Calculated properties

DFT-LDA predicts that Pd1 V2 (P4/nmm, #129) has a reflectance R at λ = 589 nm of 60.79 %, a n at 589 nm of 3.145, an extinction coefficient at 589 nm of 3.861, a n at 193 nm of 0.866 and an extinction coefficient at 193 nm of 2.254.

r²SCAN gives Ti3Si (Pmmn) a reflectance R at λ = 589 nm of 54.82 %, a n at 589 nm of 3.414, an extinction coefficient at 589 nm of 3.277, a n at 193 nm of 1.773 and an extinction coefficient at 193 nm of 2.163.